First-principles data

Crystal & Symmetry & Case & Functional & Remark & Result \\
\hline
dehydrated amorphous SiO$_{2}$ surface exposing strained silicon atoms and bearing 1.4 free OH groups per square nanometer & - & C atom (bonded to 3 H and C) of intact adsorbed butanal, adsorbate coverage of 0.69 per nm² & PBEsol ΔSCF on r²SCAN+rVV10 geometries & not checked against measurements; one small patch, and a learned potential made the glass; the surface is metastable, as it has a lower form; at best metastable, as a reacted form is lower & core-level C 1s binding-energy shift (relative to C bonded to 3 H and C in gaseous butanal) 0.30 eV \\
hydroxylated (-111) surface of monoclinic HfO$_{2}$ with 2.3 terminal and 2.3 bridging OH groups per nm² & - & C atom (in C13H17Hf; bonded to 3 H and C; one of 2 alike) of the adsorbed product of the step O-H* + Hf(MeCp)2Me(OMe) → O-Hf(MeCp)2Me* + MeOH, adsorbate coverage of 0.76 per nm² & PBEsol ΔSCF on r²SCAN+rVV10 geometries & not checked against measurements; the product may have lower forms & core-level C 1s binding-energy shift (relative to C bonded to 3 H and C in gaseous Hf(MeCp)2Me(OMe)) -0.74 eV \\
bare, unpassivated (10-10) AlN & - & C atom (in C4H12NSi; bonded to 3 H and Si; one of 2 alike) of reacted SiMe2(NMe2)2 (split into C4H12NSi (on Al and N) and C2H6N (on Al)), adsorbate coverage of 1.08 per nm² & PBEsol ΔSCF on r²SCAN+rVV10 geometries & not checked against measurements; other products may be lower & C 1s XPS chemical shift vs. C bonded to 3 H and one Si in gas-phase BDMADMS -0.58 eV \\
clean α-Al$_{2}$O$_{3}$(0001) slab & - & C atom (bonded to H and 2 C, and to Al of the surface) of intact adsorbed pyrrole, adsorbate coverage of 0.73 per nm² & HSE06 ΔSCF on r²SCAN+rVV10 geometries & not checked against measurements & core-level C 1s binding-energy shift (relative to C bonded to H and 2 C in gaseous pyrrole) 0.40 eV \\
H–Si(100)(2×1) with one Si–H bond per dimer atom & - & C atom (in C4H13N2Si; bonded to 3 H and N; one of 4 alike) of the adsorbed product of the step Si-H* + SiH(NMe2)3 → Si-SiH(NMe2)2* + HNMe2, adsorbate coverage of 0.85 per nm² & HSE06 ΔSCF on r²SCAN+rVV10 geometries & not checked against measurements; the product may have lower forms & C 1s core-level shift relative to C bonded to 3 H and N in gas-phase SiH(NMe2)3 -1.06 eV \\
Mo(110), with half a layer of O in threefold hollows (2×1) & - & C atom (in C5MoO5; bonded to O and Mo, and to 3 Mo of the surface) of reacted Mo(CO)6 (split into C5MoO5 (on Mo and O) and CO (on Mo)), coverage 0.89 per nm² & PBEsol ΔSCF on r²SCAN+rVV10 geometries & not checked against measurements; other products may be lower & C 1s core-level shift (work function of the adsorbate-free surface added) with respect to C bound to O and Mo in gaseous molybdenum hexacarbonyl -3.27 eV \\
clean Rh(111) & - & C atom (in CH3Zn; bonded to 3 H and Zn) of reacted ZnMe2 (split into CH3Zn (on Rh) and CH3 (on Rh)), adsorbate coverage of 1.01 per nm² & r²SCAN ΔSCF on r²SCAN+rVV10 geometries & not checked against measurements; other products may be lower; a charge-transfer final state, so the main line may lie higher & core-level C 1s binding-energy shift (relative to C bonded to 3 H and Zn in gaseous ZnMe2, after adding the adsorbate-free surface's work function) -1.62 eV; final-state (screening) part of the C 1s shift (relative to C bonded to 3 H and Zn in gaseous ZnMe2, after adding the adsorbate-free surface's work function) -2.24 eV \\
Ru(0001) slab with an ordered (2×2) overlayer of O adatoms in threefold hcp positions (¼ monolayer) & - & C atom (in C8H10O2Ru; bonded to 3 H and C; one of 2 alike) of the adsorbed product of the step Ru(dmbd)(CO)3 → Ru(dmbd)(CO)2* + CO* (dmbd = 2,3-dimethylbutadiene), adsorbate coverage of 0.99 per nm² & PBEsol ΔSCF on r²SCAN+rVV10 geometries & not checked against measurements; the product may have lower forms & core-level C 1s binding-energy shift (relative to C bonded to 3 H and C in gaseous Ru(dmbd)(CO)3, after adding the adsorbate-free surface's work function) -1.20 eV \\
bare Ir(111) & - & C atom (in C14H17Ru; bonded to 3 H and C) of the adsorbed product of the step Ru(EtCp)2 → C14H17Ru* + H* (Ru(EtCp)2 dissociates at a C-H bond of an ethyl's CH3), coverage 0.98 per nm² & PBEsol ΔSCF on r²SCAN+rVV10 geometries & not checked against measurements; the product may have lower forms & core-level C 1s binding-energy shift (relative to C bonded to 3 H and C in gaseous Ru(EtCp)2, after adding the adsorbate-free surface's work function) -0.21 eV \\
bare, unpassivated (110) RuAl & - & C atom (bonded to 3 H and C; one of 3 alike) of intact adsorbed (2,4-dimethylpentadienyl)(ethylcyclopentadienyl)ruthenium, adsorbate coverage of 1.00 per nm² & r²SCAN ΔSCF on r²SCAN+rVV10 geometries & not checked against measurements; partly dissociated, with a bond stretched by over 18% & core-level C 1s binding-energy shift (relative to C bonded to 3 H and C in gaseous Ru(EtCp)(dmpd), 1.51 Å from its heavy neighbour, after adding the adsorbate-free surface's work function) -0.60 eV; initial-state part of the C 1s shift (relative to C bonded to 3 H and C in gaseous Ru(EtCp)(dmpd), 1.51 Å from its heavy neighbour, after adding the adsorbate-free surface's work function) 1.19 eV; final-state (screening) part of the C 1s shift (relative to C bonded to 3 H and C in gaseous Ru(EtCp)(dmpd), 1.51 Å from its heavy neighbour, after adding the adsorbate-free surface's work function) -1.79 eV \\
CoSi$_{2}$(111) without adsorbates, its outer trilayer consisting of one Co plane between two Si planes & - & C atom (bonded to O and 2 C, and to Si of the surface) of intact adsorbed hexafluoroacetylacetone (enol), adsorbate coverage of 0.91 per nm² & r²SCAN ΔSCF on r²SCAN+rVV10 geometries & not checked against measurements & core-level C 1s binding-energy shift (relative to C bonded to O and 2 C in gaseous Hhfac, 1.31, 1.36 and 1.52 Å from its heavy neighbours, after adding the adsorbate-free surface's work function) -3.51 eV; initial-state part of the C 1s shift (relative to C bonded to O and 2 C in gaseous Hhfac, 1.31, 1.36 and 1.52 Å from its heavy neighbours, after adding the adsorbate-free surface's work function) -0.81 eV; final-state (screening) part of the C 1s shift (relative to C bonded to O and 2 C in gaseous Hhfac, 1.31, 1.36 and 1.52 Å from its heavy neighbours, after adding the adsorbate-free surface's work function) -2.70 eV \\
pristine (010) facet of Pnma NiSi (smallest lattice constant b) & - & C atom (bonded to 2 H, C and Al, and to Ni of the surface) of intact adsorbed AlEt3, adsorbate coverage of 0.89 per nm² & r²SCAN ΔSCF on r²SCAN+rVV10 geometries & not checked against measurements; the thin slab distorts; the surface is metastable, as it has a lower form; at best metastable, as a reacted form is lower & core-level C 1s binding-energy shift (relative to C bonded to 2 H, C and Al in gaseous AlEt3, after adding the adsorbate-free surface's work function) -0.97 eV; initial-state part of the C 1s shift (relative to C bonded to 2 H, C and Al in gaseous AlEt3, after adding the adsorbate-free surface's work function) 1.55 eV; final-state (screening) part of the C 1s shift (relative to C bonded to 2 H, C and Al in gaseous AlEt3, after adding the adsorbate-free surface's work function) -2.52 eV \\
hydroxylated anatase TiO2(001), with 4.7 terminal OH per nm² & - & C atom (in C4H13N2OTi; bonded to 3 H and N; one of 4 alike) of the adsorbed product of the step O-Ti(NMe2)3* + H2O → O-Ti(NMe2)2(OH)* + HNMe2 (earlier: Ti(NMe2)4 binds at O-H and loses NMe2 as HNMe2), coverage 0.78 per nm² & HSE06 ΔSCF on r²SCAN+rVV10 geometries & not checked against measurements; the real surface's full reconstruction is left out; the product may have lower forms & C 1s XPS chemical shift vs. C bonded to 3 H and N in gas-phase Ti[N(CH3)2]4 -0.08 eV \\
4H-SiC & P63mc & interstitial H next to interstitial H, 4H polytype, charge 0, atom: C with 4 Si at 1.87 to 1.92 Å, 2.0 Å from the defect & r²SCAN ΔSCF & such values missed their lab check & ΔE$_{B}$(C 1s) relative to the same site in the perfect lattice 0.06 eV; C 1s core-level binding energy shift relative to the average over C sites in the perfect crystal 0.03 eV; C 1s BE shift due to initial-state effects, relative to the same lattice site in the pristine bulk 0.12 eV; final-state relaxation contribution to the C 1s BE shift from the perfect-lattice value at the same site -0.06 eV \\
hydroxyl-covered hexagonal La$_{2}$O$_{3}$(0001) bearing 10.0 OH groups per square nanometer & - & C atom (in C9H17N2Zr; bonded to 3 H and N; one of 4 alike) of the adsorbed product of the step O-H* + ZrCp(NMe2)3 → O-Zr(C5H5)(NMe2)2* + HNMe2, adsorbate coverage of 0.83 per nm² & r²SCAN ΔSCF on r²SCAN+rVV10 geometries & not checked against measurements; one of several forms of this termination; the surface is metastable, as it has a lower form; the product may have lower forms; a little less sure, as it converged slowly & C 1s binding energy shift with respect to C bound to 3 H and one N in gas-phase CpZr(NMe2)3 -1.77 eV; final-state (screening) part of the C 1s shift (relative to C bonded to 3 H and N in gaseous ZrCp(NMe2)3) -1.08 eV \\
Ge(100)-2×1 surface saturated with H–Ge–Ge–OH dimers, all oriented the same way within a row & - & C atom (in C9H24HfN3; bonded to 3 H and N; one of 3 alike) of the adsorbed product of the step O-H* + Hf(NEtMe)4 → O-Hf(NEtMe)3* + HNEtMe, adsorbate coverage of 0.78 per nm² & r²SCAN ΔSCF on r²SCAN+rVV10 geometries & not checked against measurements; the product may have lower forms & ΔBE(C 1s) relative to C bonded to 3 H and 1 N in Hf(NEtMe)4(g) -0.28 eV; C 1s core-level shift in the initial-state approximation, referenced to C bonded to 3 H and one N in the free Hf(NEtMe)4 molecule 0.52 eV; contribution of final-state effects to the C 1s XPS shift relative to carbon bonded to 3 H and N in gaseous tetrakis(ethylmethylamido)hafnium -0.80 eV \\
clean W(110) & - & C atom (bonded to 3 H and Si; one of 2 alike) of intact adsorbed SiMe2(NMe2)2, adsorbate coverage of 0.88 per nm² & r²SCAN ΔSCF on r²SCAN+rVV10 geometries & not checked against measurements; at best metastable, as a reacted form is lower & C 1s core-level shift (CLS) referenced to C with 3 H and one Si as neighbors in the free SiMe2(NMe2)2 molecule, with the adsorbate-free substrate's work function added -0.03 eV; initial-state part of the C 1s shift (relative to C bonded to 3 H and Si in gaseous SiMe2(NMe2)2, after adding the adsorbate-free surface's work function) 2.24 eV; final-state (screening) part of the C 1s shift (relative to C bonded to 3 H and Si in gaseous SiMe2(NMe2)2, after adding the adsorbate-free surface's work function) -2.27 eV \\
clean Co(0001) & - & C atom (in C3H7ClSi; bonded to 3 H and C) of reacted Si(nPr)Cl3 (split into C3H7ClSi (on Co) and 2 × Cl (on Co)), adsorbate coverage of 1.19 per nm² & PBEsol ΔSCF on r²SCAN+rVV10 geometries & not checked against measurements; other products may be lower; the hole is probably overscreened in this small cell; a charge-transfer final state, so the main line may lie higher & core-level C 1s binding-energy shift (relative to C bonded to 3 H and C in gaseous Si(nPr)Cl3, after adding the adsorbate-free surface's work function) -0.46 eV \\
β-Si$_{3}$N$_{4}$ (0001) with surface densities of 6.0 nm⁻² for NH$_{2}$ and 6.0 nm⁻² for NH & - & C atom (bonded to 2 H, C and Zn; one of 2 alike) of intact adsorbed ZnEt2, adsorbate coverage of 0.67 per nm² & PBEsol ΔSCF on r²SCAN+rVV10 geometries & not checked against measurements & core-level C 1s binding-energy shift (relative to C bonded to 2 H, C and Zn in gaseous ZnEt2) -2.24 eV \\
bare Cu(111) & - & C atom (bonded to 2 O and C) of intact adsorbed tBuCOOH, coverage 1.14 per nm² & r²SCAN ΔSCF on r²SCAN+rVV10 geometries & not checked against measurements & core-level C 1s binding-energy shift (relative to C bonded to 2 O and C in gaseous tBuCOOH, after adding the adsorbate-free surface's work function) -2.16 eV; initial-state part of the C 1s shift (relative to C bonded to 2 O and C in gaseous tBuCOOH, after adding the adsorbate-free surface's work function) 1.52 eV; final-state (screening) part of the C 1s shift (relative to C bonded to 2 O and C in gaseous tBuCOOH, after adding the adsorbate-free surface's work function) -3.68 eV \\
a-InGaZnO$_{4}$ with OH coverage of 6.9 nm⁻² & - & C atom (bonded to H, 2 C and Zr; one of 5 alike) of intact adsorbed ZrCp(NMe2)3, adsorbate coverage of 0.86 per nm² & PBEsol ΔSCF on r²SCAN+rVV10 geometries & not checked against measurements; one small patch, and a learned potential made the glass; the surface is metastable, as it has a lower form; at best metastable, as a reacted form is lower & core-level C 1s binding-energy shift (relative to C bonded to H, 2 C and Zr in gaseous ZrCp(NMe2)3) 0.12 eV \\
bare, unpassivated (100) TiN & - & C atom (bonded to 2 H, N and C; one of 2 alike) of intact adsorbed trimethyl(pyrrolidino)silane, adsorbate coverage of 0.86 per nm² & RPBE ΔSCF on r²SCAN+rVV10 geometries & not checked against measurements; the hole is probably overscreened in this small cell & core-level C 1s binding-energy shift (relative to C bonded to 2 H, N and C in gaseous SiMe3(NC4H8), after adding the adsorbate-free surface's work function) -1.30 eV \\
C & Fd-3m & B on C's site next to interstitial H, charge 0, atom: C with 1 H at 1.13 Å, 3 C at 1.52 to 1.53 Å and 1 B at 1.87 Å, 1.1 Å from the defect & r²SCAN ΔSCF & such values missed their lab check; it made C-H's shift too negative & C 1s BE shift vs. pristine crystal 0.32 eV \\